Formula & Case & Functional & Remark & Result \\
\hline
wurtzite-structure AlN with an overall cation-site In fraction of 25% and the dopants placed only in every other basal plane & Al36In12N48 cell relaxed to zero stress, P reversal in 48 f.u., lowest-energy path obtained with no constraints imposed & DFT (r2SCAN) & not checked against measurements & switching barrier 99.8 meV per formula unit \\
polar orthorhombic (Pca21) ZrO2 with Sc on 6.25% of the cation sites and compensating vacancies on 1.56% of the O sites & (111) film at -2% biaxial strain, one quasi-random Zr30Sc2O63 cell, uniform polarization reversal with the polar and spacer layers swapping roles & r2SCAN+rVV10 & not checked against measurements & switching barrier 37.7 meV per formula unit; energy of the reversed state relative to the start, with the dopants left in place 17.4 meV per formula unit; spontaneous polarization (half the charge switched along c) 54.6 μC/cm²; spontaneous polarization (normal to the film) 32.5 μC/cm² \\
polar orthorhombic (Pca21) HfO2 with Lu on 6.25% of the cation sites and Ta on 6.25% of the cation sites & σ = 0, Hf28Lu2Ta2O64 SQS (one configuration), homogeneous P reversal through Pbcm, O anions traversing the metal planes & r2SCAN+rVV10 & not checked against measurements & switching barrier 162.9 meV per formula unit; energy of the reversed state relative to the start, with the dopants left in place 0.2 meV per formula unit; spontaneous polarization (half the charge switched along c) 68.0 μC/cm² \\
(Ca, Ge)-codoped w-GaN with Ca on 16.7% and Ge on 16.7% of cation sites & no applied stress, one quasirandom Ga32Ca8Ge8N48 supercell, single-domain homogeneous reversal by way of the h-BN-type structure & HSE06 on r2SCAN+rVV10 geometries & not checked against measurements & switching barrier 405.6 meV per formula unit \\
Pca2₁ HfO2 with 6.25% Sm on cation sites, compensated by vacancies on 1.56% of O sites & zero stress, single Hf30Sm2O63 SQS, homogeneous polarization switching via the tetragonal phase & DFT (LDA) & not checked against measurements; the tetragonal structure is distorted & switching barrier 64.4 meV per formula unit; energy of the reversed state relative to the start, with the dopants left in place 26.3 meV per formula unit; spontaneous polarization (half the charge switched along c) 51.3 μC/cm² \\
wurtzite Al0.75Sc0.25N with Ga on 16.7% of the cation sites & (0001) film at +3% biaxial strain, one quasi-random Al28Sc12Ga8N48 cell, uniform polarization reversal through the layered hexagonal structure & DFT (PBEsol) & not checked against measurements & switching barrier 121.1 meV per formula unit; energy of the reversed state relative to the start, with the dopants left in place 3.8 meV per formula unit \\
polar orthorhombic (Pca21) ZrO2 & (111) film at 0% biaxial strain, uniform polarization reversal through the tetragonal structure & r2SCAN+rVV10 & not checked against measurements & switching barrier 42.7 meV per formula unit; spontaneous polarization (half the charge switched along c) 53.7 μC/cm²; spontaneous polarization (normal to the film) 31.3 μC/cm² \\
Pca2₁ Hf0.5Zr0.5O2 with 6.25% Ca on cation sites, compensated by vacancies on 3.12% of O sites & σ = 0, Hf15Zr15Ca2O62 SQS (one configuration), homogeneous P reversal through Pbcm, O anions traversing the metal planes & r2SCAN+rVV10 & not checked against measurements & switching barrier 142.1 meV per formula unit; energy of the reversed state relative to the start, with the dopants left in place 1.4 meV per formula unit; spontaneous polarization (half the charge switched along c) 64.1 μC/cm² \\
Gd-doped wurtzite GaN with Gd on 16.7% of cation sites & (0001) film, equibiaxial strain -1%, one SQS realization (Ga40Gd8N48), lowest unconstrained path found for polarization switching in 48 f.u. & r2SCAN+rVV10 & not checked against measurements & switching barrier 97.4 meV per formula unit \\
Pca2₁ ZrO2 with 6.25% Sc on cation sites and 3.12% F on anion sites & zero stress, single Zr30Sc2O62F2 SQS, homogeneous polarization switching via the tetragonal phase & DFT (r2SCAN) & not checked against measurements & switching barrier 46.2 meV per formula unit; energy of the reversed state relative to the start, with the dopants left in place 7.1 meV per formula unit; spontaneous polarization (half the charge switched along c) 49.0 μC/cm² \\
polar o-ZrO2 with 9.38% of the cations replaced by Ce & zero stress, single Zr29Ce3O64 SQS, homogeneous polarization switching via the tetragonal phase & DFT (r2SCAN) & not checked against measurements & switching barrier 26.7 meV per formula unit; energy of the reversed state relative to the start, with the dopants left in place 2.8 meV per formula unit; spontaneous polarization (half the charge switched along c) 47.2 μC/cm² \\
polar orthorhombic (Pca21) HfO2 with Y on 6.25% of the cation sites and Ta on 6.25% of the cation sites & zero stress, single Hf28Y2Ta2O64 SQS, homogeneous polarization switching via the tetragonal phase & HSE06 on r2SCAN+rVV10 geometries & not checked against measurements & switching barrier 64.5 meV per formula unit \\
HfO2 in the polar orthorhombic Pca2_1 structure with W replacing 12.5% of the cations and 6.25% of the cation sites left empty for charge compensation & no applied stress, Hf26W4O64 quasirandom supercell (one configuration), homogeneous reversal via polar-spacer layer interchange & DFT (PBEsol) & not checked against measurements & switching barrier 32.6 meV per formula unit; energy of the reversed state relative to the start, with the dopants left in place 2.8 meV per formula unit; spontaneous polarization (half the charge switched along c) 43.5 μC/cm² \\
wurtzite AlN with Mg on 4.17% of the cation sites and Si on 4.17% of the cation sites & stress-free, one quasi-random Al44Mg2Si2N48 cell, uniform polarization reversal through the layered hexagonal structure & r2SCAN+rVV10 & not checked against measurements & switching barrier 231.6 meV per formula unit; energy of the reversed state relative to the start, with the dopants left in place 0.9 meV per formula unit; spontaneous polarization (half the charge switched along c) 135.0 μC/cm² \\
polar orthorhombic (Pca21) Hf0.5Zr0.5O2 with Al on 6.25% of the cation sites, Si on 3.12% of the cation sites and compensating vacancies on 1.56% of the O sites & stress-free, one quasi-random Zr15Hf14Al2SiO63 cell, uniform polarization reversal with oxygen crossing the cation planes, through Pbcm & DFT (PBEsol) & not checked against measurements; the polar phase is strongly distorted & switching barrier 151.8 meV per formula unit; energy of the reversed state relative to the start, with the dopants left in place 16.2 meV per formula unit; spontaneous polarization (half the charge switched along c) 80.7 μC/cm² \\
Pca2₁ HfO2 with 3.12% Ba on cation sites, compensated by vacancies on 1.56% of O sites & (001) film, equibiaxial strain -3%, one SQS realization (Hf31BaO63), lowest unconstrained path found for polarization switching in 32 f.u. & DFT (PBEsol) & not checked against measurements; the path passes a structure below both polar states & switching barrier 28.2 meV per formula unit \\
polar orthorhombic (Pca21) ZrO2 with In on 12.5% of the cation sites and Nb on 12.5% of the cation sites & stress-free, one quasi-random Zr24In4Nb4O64 cell, lowest unconstrained path found for polarization reversal in 32 formula units & DFT (r2SCAN) & not checked against measurements & switching barrier 21.9 meV per formula unit \\
Pca2₁ Hf0.5Zr0.5O2 with 6.25% Ni on cation sites, compensated by vacancies on 3.12% of O sites & no applied stress, Hf15Zr15Ni2O62 quasirandom supercell (one configuration), homogeneous reversal via polar-spacer layer interchange & HSE06 on r2SCAN+rVV10 geometries & not checked against measurements & switching barrier 52.6 meV per formula unit \\
Dy-doped wurtzite AlN with Dy on 4.17% of cation sites & no applied stress, one quasirandom Al46Dy2N48 supercell, single-domain homogeneous reversal by way of the h-BN-type structure & DFT (LDA) & not checked against measurements & switching barrier 191.8 meV per formula unit; energy of the reversed state relative to the start, with the dopants left in place 0.0 meV per formula unit; spontaneous polarization (half the charge switched along c) 132.7 μC/cm² \\
Ga-doped wurtzite Al0.67Sc0.33N with Ga on 16.7% of cation sites & no applied stress, one quasirandom Al24Sc16Ga8N48 supercell, single-domain homogeneous reversal by way of the h-BN-type structure & r2SCAN+rVV10 & not checked against measurements & switching barrier 120.6 meV per formula unit; energy of the reversed state relative to the start, with the dopants left in place 2.0 meV per formula unit \\
wurtzite AlN with Sc on 41.7% of the cation sites & (0001) film at -2% biaxial strain, one quasi-random Al28Sc20N48 cell, uniform polarization reversal through the layered hexagonal structure & DFT (LDA) & not checked against measurements & switching barrier 231.1 meV per formula unit; energy of the reversed state relative to the start, with the dopants left in place -2.7 meV per formula unit \\
polar o-ZrO2 with 6.25% of the cations replaced by Ge & Zr30Ge2O64 SQS (one configuration), (111) film strained biaxially by 0%, collective polarization reversal with role reversal of polar and spacer layers & DFT (PBEsol) & not checked against measurements & switching barrier 18.2 meV per formula unit; energy of the reversed state relative to the start, with the dopants left in place 0.0 meV per formula unit; spontaneous polarization (half the charge switched along c) 45.1 μC/cm² \\
Pca2₁ Hf0.5Zr0.5O2 with 6.25% Gd on cation sites, compensated by vacancies on 1.56% of O sites & Hf15Zr15Gd2O63 SQS (one configuration), (111) film strained biaxially by -2%, collective polarization reversal, anions crossing the cation planes, Pbcm-mediated & DFT (PBEsol) & not checked against measurements & switching barrier 132.3 meV per formula unit; energy of the reversed state relative to the start, with the dopants left in place 9.6 meV per formula unit; spontaneous polarization (half the charge switched along c) 65.0 μC/cm² \\
polar orthorhombic (Pca21) ZrO2 with Ga on 6.25% of the cation sites and Ta on 6.25% of the cation sites & no applied stress, Zr28Ga2Ta2O64 quasirandom supercell (one configuration), homogeneous reversal via polar-spacer layer interchange & DFT (r2SCAN) & not checked against measurements; another path to the same state is lower & switching barrier 42.0 meV per formula unit \\